AlB2-type tantalum diboride [P6/mmm] by PBEsol → electrons' mean free path at 300 K 6.620 nm